Within r2SCAN shifted to the HSE06 gap, rhombohedral Mg₂ScNbO₆ (space group R3) is found to have a refractive index for 589 nm light polarised normal to the c axis of 2.06 and a refractive index for 589 nm light polarised parallel to the c-axis of 2.00. Within r2SCAN+rVV10 shifted to the HSE06 gap, triclinic C₉H₆N₂O₂S (space group P1̄) is found to have an index of refraction at 589 nm along a principal axis tilted 47° from a of 1.53, a principal refractive index at 589 nm (axis inclined 42° to c) of 2.02 and a refractive index at 589 nm in another direction 47° from the a axis of 2.59. Within r2SCAN shifted to the HSE06 gap, monoclinic LaCdB₅O₁₀ (space group P2₁/c) is found to have an index of refraction at 589 nm along a principal axis tilted 6° from a of 1.75, a refractive index at 589 nm for light polarized along b of 1.77 and a principal refractive index at 589 nm (axis nearly normal to the ab plane) of 1.78. Within r2SCAN+rVV10 shifted to the HSE06 gap, monoclinic C₁₀H₁₀Li₂O₈S₂ (space group P2₁/c) is found to have a refractive index for 589 nm light polarised parallel to the c-axis of 1.61, a refractive index at 589 nm normal to the bc plane of 1.87 and a refractive index at 589 nm for light polarized along b of 1.91. BiCuZrS4 (space group Imma) was studied in r2SCAN shifted to the HSE06 gap, where its RI at 589 nm (along a) equals 4.25, its refractive index at 589 nm for light polarized along b equals 3.41 and its refractive index for 589 nm light polarised parallel to the c-axis equals 4.08. triclinic TbMoO₄Br (space group P1̄) was studied in r2SCAN shifted to the HSE06 gap, where its real part of the refractive index at 589 nm with the electric field 5° off the b axis equals 1.99, its index of refraction at 589 nm along a principal axis tilted 13° from a equals 2.11 and its principal refractive index at 589 nm (axis nearly normal to the ab plane) equals 2.14. CaZnMn3Si5O15 (space group P-1) was studied in r2SCAN+U shifted to the HSE06 gap, where its index of refraction at 589 nm along a principal axis tilted 37° from a equals 1.71, its principal refractive index at 589 nm (axis inclined 20° to c) equals 1.71 and its real part of the refractive index at 589 nm with the electric field 54° off the b axis equals 1.72. orthorhombic BiRh(SeO₃)₃ (space group P2₁2₁2₁) was studied in r2SCAN shifted to the HSE06 gap+SOC, where its RI at 589 nm (along a) equals 2.13, its refractive index at 589 nm for light polarized along b equals 2.17 and its refractive index for 589 nm light polarised parallel to the c-axis equals 2.12. Within r2SCAN+U shifted to the HSE06 gap, orthorhombic Li₄CoF₇ (space group Imm2) is found to have a RI at 589 nm (along a) of 1.44, a refractive index at 589 nm for light polarized along b of 1.43 and a refractive index for 589 nm light polarised parallel to the c-axis of 1.41. Within r2SCAN shifted to the HSE06 gap, Ruddlesden–Popper Li₂SrTa₂O₇ (space group Cmcm) is found to have a RI at 589 nm (along a) of 2.07, a refractive index at 589 nm for light polarized along b of 2.04 and a refractive index for 589 nm light polarised parallel to the c-axis of 2.04. tetragonal Li₂CePrO₂Se₂ (space group P4mm) was studied in r2SCAN shifted to the HSE06 gap, where its refractive index for 589 nm light polarised normal to the c axis equals 2.18 and its refractive index for 589 nm light polarised parallel to the c-axis equals 2.12. Within r2SCAN+U shifted to the HSE06 gap, Zn2Cr3O8 (space group P63mc) is found to have a refractive index for 589 nm light polarised normal to the c axis of 3.80 and a refractive index for 589 nm light polarised parallel to the c-axis of 2.60.